At the HSE06+D3(BJ) level, HfZrVTe6 (Cm) shows a calculated band gap of 0.00 eV.
According to HSE06, a film with its surfaces parallel to the (11-20) planes of Ni3GeSi (around 8 Å in thickness, indices relative to the ordered structure's axes, outermost Ge exchanged for Ti) has a WF of 4.87 eV.
At the PBEsol level, a neutral missing zinc atom (site 1 of 2) in ordered Mg0.25Zn0.75O (#139) (40-atom supercell, referenced to the pure elements) shows a ΔEf of 3.69 eV.
According to PBEsol, a neutral missing iron atom in FeNb2B2 (#127) (30-atom simulation cell) has a mean outward NN displacement Δr around the defect of 0.077 angstrom and a largest host-atom relaxation distance of 0.079 angstrom.
According to MACE-MPA-0 (machine-learned potential), VHf2CN2 (#156) has a ΔEf of -1.30 eV/atom.
At the LDA+U level, a sheet of VOBr2 (Immm) (3 layers) shows an EA of 6.25 eV.
According to optB88-vdW, a neutral missing aluminum atom (site 1 of 4) in Al7PSb6 (#119) (28-atom supercell, referenced to the pure elements) (remark: doubtful: it includes the strain energy of another functional's geometry) has a ΔEf of 2.16 eV.
At the optB86b-vdW level, NaCdAs (Pnma) shows a calculated band gap of 0.00 eV.
At the PBEsol+D3 level, Bi substituting for Mg in Mg2CdZn2Te5 (I-4m2) (1 in 6) shows a net spin magnetization integrated over the cell of 1 μ_B and a max. atomic spin moment ms of 0.512 μ_B.
According to r2SCAN, a neutral aluminum antisite on the titanium site in AlCo3Ti2 (#123) (24-atom simulation cell) has a density of states within about 0.4 eV of the Fermi energy of 0.383 states/eV per atom, a degree of spin polarisation around EF of 69.21 %, a net spin magnetization integrated over the cell of 7.578 μ_B and a max. atomic spin moment ms of 1.239 μ_B.
At the r2SCAN+rVV10 level, a (101) slab of Ni4CaSb2 (#140) (film 13.5 angstroms in thickness) shows a density of states within about 0.2 eV of the Fermi energy of 0.696 states/eV per atom.
According to r2SCAN, La2Cu3AuAs4 (P-4m2) (remark: doubtful) has a density of states within about 0.4 eV of the Fermi energy of 0.195 states/eV per atom.
According to PBEsol+D3(BJ), Ag3K3As2 (#166) (remark: doubtful: it includes the strain energy of another functional's geometry) has a ΔEf of -0.27 eV/atom.
According to r2SCAN, O substituting for N in Ga4N2PAs (Pmm2) (12.5% O) has a calculated highest occupied to lowest unoccupied eigenvalue gap of 0.000 eV.
According to r2SCAN+D3(BJ), TaSn3S2Se6 (P3m1) has a cell parameter a of 3.707 angstrom and a unit cell dimension c of 24.67 angstrom.
According to rVV10, rhenium on the indium site (site 2 of 2) in γ-InSe (1/14 substitution) has a substitutional energy of 3.73 eV.
According to r2SCAN, a neutral missing arsenic atom in Sc3As2Te (#139) (30-atom simulation cell) has a density of states within about 0.4 eV of the Fermi energy of 0.419 states/eV per atom.
According to PBEsol, Pb4MgS4Se (#44) (remark: without LO-TO splitting) has a top zone-centre optical mode of 265 cm-1.
At the MACE-MPA-0 (machine-learned potential) level, Ni3Pt6WMo2 (#65) shows a GH of 95.50 GPa, an E_Hill of 252.4 GPa, a maximum phonon frequency at Γ (simulation cell) of 204.9 cm-1, a Poisson's ratio (Hill) of 0.322, a polycrystalline P-wave velocity of 4.703 km s⁻¹ and an aggregate shear-wave velocity VS of 2.412 km s⁻¹.
According to WC, a neutral missing titanium atom in r-Al2Ti (24-atom simulation cell) has a density of states within about 0.4 eV of the Fermi energy of 0.468 states/eV per atom.
According to r2SCAN, a (110) slab of AuYCaGe (#216) (film 10.1 angstroms in thickness) (remark: doubtful) has a density of states within about 0.2 eV of the Fermi energy of 0.175 states/eV per atom.
According to vdW-DF3-opt2, a (100) slab of CrB-type ScSi (#63) (film 9.9 angstroms in thickness) has a WF of 4.14 eV.
According to HSEsol, NiCo3Ru2 (#156) has a calculated band gap of 0.00 eV.
At the HSE06 level, a (100) slab of ZnAu4Ge (#70) (film 9.4 angstroms in thickness) (remark: doubtful) shows a density of states within about 0.2 eV of the Fermi energy of 0.229 states/eV per atom.
According to HSE06, molybdenum on the vanadium site (8-fold site) in W4V5 (#139) (1/15 substitution) has a density of states within about 0.4 eV of the Fermi energy of 0.788 states/eV per atom.
At the HSE06 level, tantalum on the niobium site (14-fold site) in Nb6CP2 (#12) (1/18 substitution) shows a density of states within about 0.4 eV of the Fermi energy of 0.348 states/eV per atom.
According to HISS, a (100) film of BaNiO2 (about 14 Å thick) has an ionization potential (IP) of 5.18 eV.
At the r2SCAN+rVV10 level, a neutral Ir vacancy in Ir4Ni5 (I4/mmm) (27-atom cell, Ni-rich) shows a ΔEf of 2.22 eV.
According to HSE06, chlorine on the carbon site in NbAlCN (#156) (1/9 substitution) has a density of states within about 0.4 eV of the Fermi energy of 0.211 states/eV per atom.
At the HSE06 level, the (110) surface of Y2RuCo (Fm-3m) (7.1 Å film) shows a density of states within about 0.2 eV of the Fermi energy of 0.584 states/eV per atom, a degree of spin polarisation around EF of -30.42 % and a max. atomic spin moment ms of 1.789 μ_B.
According to r2SCAN+rVV10, the (110) surface of Ti3Cu (P4/mmm) (6.1 Å film) has an E_surf of 2.20 J m⁻².
At the PBEsol level, a neutral Cu-on-In antisite in Y3Cu2In3 (P31m) (24-atom cell) shows a density of states within about 0.4 eV of the Fermi energy of 0.663 states/eV per atom.